Ge2PN3 [P21] was studied in r2SCAN, where its calculated direct band gap equals 1.762 eV.

Within SG4, Al$_{2}$LiAgTe$_{4}$ [I$\bar{4}$] is found to have a calculated direct band gap of 1.825 eV.

GaB$_{4}$As$_{3}$PSb [P1] was studied in HSE06, where its calculated direct band gap equals 2.374 eV and its reciprocal of the direction-averaged inverse hole effective mass equals 0.233 m_0.

Ga$_{3}$Ir$_{3}$Fe$_{3}$Ti$_{2}$Hf [Imm2] was studied in HSE06, where its calculated direct band gap equals 1.281 eV.